Calculated properties

## MgScNO (space group P4/mmm)
r2SCAN results
calculated band gap: 1.27 eV

## Pt3In (space group Cmmm)
WC results
remark: doubtful: it includes the strain energy of another functional's geometry
relative energy vs. the Pm-3m polymorph: 85.62 meV/atom

## Ru3Ga (space group I4/mmm), on the lattice of Mn3Ga
PBEsol results
mean density of states in a window of roughly ±0.2 eV centred on EF: 1.147 states/eV per atom
average Fermi velocity: 3.433 10⁵ m/s

## MgY2SnO6 (space group R-3)
r2SCAN results
static dielectric constant κ: 16.5

## AlSiCN (space group P3m1)
r2SCAN results
B0: 217 GPa

## ScNiAl (space group P6_3/mmc)
PET-OMat-S (machine-learned potential) results
isotropic shear modulus μ (Hill approximation): 41.31 GPa
isotropic Young's modulus in the Voigt–Reuss–Hill (VRH) scheme: 109.1 GPa
Poisson's ratio from the Hill-averaged bulk and shear moduli: 0.321
isotropic aggregate VP: 5.893 km s⁻¹
polycrystalline shear wave velocity: 3.027 km s⁻¹
Debye temperature ΘD from the average sound velocity: 400.2 K

## Ca2ScAg3 (space group P4/mmm)
PET-OMat-S (machine-learned potential) results
heat of formation: -0.30 eV atom⁻¹

## ZrTeHBr (space group R3m)
rev-vdW-DF2 results
remark: without LO-TO splitting
highest phonon wavenumber at q = 0 (without LO–TO splitting): 1055 1/cm

## Ca2Co4Si2GeSb (space group Amm2)
PBEsol results
heat of formation: -0.55 eV atom⁻¹

## Y4AsBiSb2 (space group Cmmm), -1.2% (001) biaxial strain
r2SCAN results
remark: without LO-TO splitting
highest phonon wavenumber at q = 0 (without LO–TO splitting): 195 1/cm

## AlB3N4 (space group P-43m), uniaxial [111] strain of +3%, laterally clamped
HSE06 results
calculated band gap: 4.94 eV

## wurtzite CdS (space group P6_3mc), under uniaxial strain of -1% in the [11-20] direction
HSE06 results
calculated lowest direct band-gap energy E_dir: 1.966 eV
observed: unstrained CdS (P63mc): band gap 2.42 eV (bulk)

## Y2SiMoO8 (space group I-4), in the unit cell of Y2GeMoO8
DD-RSH-CAM results
calculated band gap: 5.08 eV

## BePd2 (space group I4/mmm)
LAK results
volume: 13.2 Å³/atom

## MoPt (space group P4/mmm)
PBEsol results
volume: 14.9 Å³/atom

## Zr2As (space group I4/mmm)
LDA results
mean density of states in a window of roughly ±0.2 eV centred on EF: 0.576 states/eV per atom